formula  space group  system  method  result  experiment
K  Im-3m  -  DFT-PBEsol  crystal density 0.948 g/cm^3  density = 0.86 g/cm³ (bcc)
elemental silver  R-3m, #166  (11-20) face, film thickness 5.7 Å  DFT-r2SCAN  WF 4.11 eV  Ag (phase not stated): work function = 4.26 eV (relatively uncertain value, photoemission)
Al6 Cu1 Pt2  P-3m1, #164  -  DFT (LDA)  electronic density of states near the Fermi level (within about 0.4 eV) 0.345 states/eV per atom  -
Ga4Al2N3As3  P3m1  Zn substituting for Ga (site 3 of 4), 1 in 12  DFT-r2SCAN  electronic density of states near the Fermi level (within about 0.4 eV) 0.073 states/eV per atom  -